Simulation summary

PET-OMat-S (machine-learned potential) predicts that the (100) surface plane of tetragonal YMnPdSi₂ in I4̄m2 (6.0 Å thick) has a surface energy per unit area of 1.57 J/m².
PET-MAD-S 1.6 (machine-learned potential) gives the (110) surface of TiNb2Ru3 in P4/mmm (10.7 Å film) a surface energy per unit area of 2.34 J/m².
LDA predicts that the (110) surface plane of cubic ZrIrCuAl in F4̄3m (4.4 Å thick) (remark: doubtful: it includes the strain energy of another functional's geometry) has a surface energy per unit area of 2.06 J/m².
HSE06 gives the (11-20) surface of UB2 in P6/mmm (10.7 Å film) (remark: doubtful: it includes the strain energy of another functional's geometry) a surface energy per unit area of 3.30 J/m².
HSE06 gives the (001) surface plane of cubic cesium tetrahydroborate in F4̄3m (10.8 Å thick) a surface energy per unit area of 0.08 J/m².
rev-vdW-DF2 predicts that the (100) surface of SrAgTaS4 in P21/m (11.8 Å film) (remark: doubtful: it includes the strain energy of another functional's geometry) has a surface energy per unit area of 0.63 J/m².
r²SCAN gives the (101̄0) surface plane of hexagonal Sc₃CoGa₃Sn₂ in P6̄2m (18.0 Å thick) a surface energy per unit area of 0.87 J/m².
PET-OMat-S (machine-learned potential) gives the (110) surface plane of orthorhombic WRhPt₃Ni in Cmcm (8.1 Å thick) a surface energy per unit area of 2.12 J/m².